DFT results

PtTa5 in Cmmm, orthorhombic was studied in HSE12s, where its computed band gap equals 0.00 eV. Al4PSb3 in R3m was studied in DFT-HSE06, where its computed band gap equals 0.96 eV. Within HSEsol, In2Si in I4/mcm, tetragonal is found to have a computed band gap of 0.00 eV. Within DFT-HSE06, LiScBaSSe2 in Cmcm, orthorhombic ((100)-plane biaxial strain: +2%, cell clamped out of plane) is found to have a computed band gap of 2.18 eV.